Calculated properties

At the MACE-MPA-0 (machine-learned potential) level, ordered Zr$_{0.5}$Hf$_{0.5}$H$_2$ [C2/m] (remark: doubtful: it relaxed to a cell whose proportions differ from the given one's by over 8%) shows an elastic modulus C$_{44}$ of 35.50 GPa, a Poisson's ratio (Hill) of 0.385, a longitudinal wave speed c$_L$ in a polycrystal of 5.154 km s⁻¹, an isotropic aggregate V$_S$ of 2.233 km s⁻¹ and a Debye temperature from elastic wave velocities of 360.4 K. At the PET-MAD-S 1.6 (machine-learned potential) level, Zn$_2$ScS$_3$F [P$\bar{6}$m2] shows an elastic modulus C$_{44}$ of 1.49 GPa and a Poisson's ratio (Hill) of 0.442. At the PET-OMat-S (machine-learned potential) level, Al$_2$In$_4$N$_3$Sb$_3$ [P3m1] shows an elastic modulus C$_{44}$ of 11.61 GPa, a Poisson's ratio (Hill) of 0.401, a longitudinal wave speed c$_L$ in a polycrystal of 3.551 km s⁻¹, an isotropic aggregate V$_S$ of 1.443 km s⁻¹ and a Debye temperature from elastic wave velocities of 171.2 K. At the SevenNet-0 (machine-learned potential) level, NiCoHfSi$_2$ [I$\bar{4}$m2] shows an elastic modulus C$_{44}$ of 46.15 GPa, a Poisson's ratio (Hill) of 0.383, a longitudinal wave speed c$_L$ in a polycrystal of 5.185 km s⁻¹, an isotropic aggregate V$_S$ of 2.258 km s⁻¹ and a Debye temperature from elastic wave velocities of 318.7 K. At the DFT-LDA level, HgCd2S2Se [P3m1] shows an elastic modulus C$_{44}$ of 11.28 GPa, a Poisson's ratio (Hill) of 0.400, a longitudinal wave speed c$_L$ in a polycrystal of 3.684 km s⁻¹, an isotropic aggregate V$_S$ of 1.505 km s⁻¹ and a Debye temperature from elastic wave velocities of 172.7 K. According to SevenNet-0 (machine-learned potential), Ta3Al3C5 [P63/mmc] has an elastic modulus C$_{44}$ of 101.3 GPa, a Poisson's ratio (Hill) of 0.297, a longitudinal wave speed c$_L$ in a polycrystal of 6.146 km s⁻¹, an isotropic aggregate V$_S$ of 3.302 km s⁻¹ and a Debye temperature from elastic wave velocities of 486.7 K. According to DFT (PBEsol), NiLuP [F$\bar{4}$3m] has an elastic modulus C$_{44}$ of 48.43 GPa, a Poisson's ratio (Hill) of 0.314, a longitudinal wave speed c$_L$ in a polycrystal of 4.776 km s⁻¹, an isotropic aggregate V$_S$ of 2.485 km s⁻¹ and a Debye temperature from elastic wave velocities of 327.3 K. At the r2SCAN meta-GGA level, In$_2$Ba [P4/nmm] (remark: doubtful) shows an elastic modulus C$_{44}$ of 16.21 GPa, a Poisson's ratio (Hill) of 0.253, a longitudinal wave speed c$_L$ in a polycrystal of 3.057 km s⁻¹, an isotropic aggregate V$_S$ of 1.759 km s⁻¹ and a Debye temperature from elastic wave velocities of 178.7 K. At the MACE-MPA-0 (machine-learned potential) level, iron distannide [P4/mmm] shows an elastic modulus C$_{44}$ of 14.76 GPa, a Poisson's ratio (Hill) of 0.285, a longitudinal wave speed c$_L$ in a polycrystal of 3.306 km s⁻¹, an isotropic aggregate V$_S$ of 1.812 km s⁻¹ and a Debye temperature from elastic wave velocities of 219.9 K. According to PET-MAD-S 1.6 (machine-learned potential), BiNaSeTe [R3m] has an elastic modulus C$_{44}$ of 18.02 GPa, a Poisson's ratio (Hill) of 0.259, a longitudinal wave speed c$_L$ in a polycrystal of 3.067 km s⁻¹, an isotropic aggregate V$_S$ of 1.750 km s⁻¹ and a Debye temperature from elastic wave velocities of 186.3 K. According to PET-OMAD-S (machine-learned potential), ZnCuTi$_2$Si$_4$ [P$\bar{4}$m2] has an elastic modulus C$_{44}$ of 102.5 GPa. According to PET-OMAD-S (machine-learned potential), Mg$_3$BeS$_3$Se [R3m] has an elastic modulus C$_{44}$ of 12.31 GPa, a Poisson's ratio (Hill) of 0.364, a longitudinal wave speed c$_L$ in a polycrystal of 5.699 km s⁻¹, an isotropic aggregate V$_S$ of 2.638 km s⁻¹ and a Debye temperature from elastic wave velocities of 319.8 K.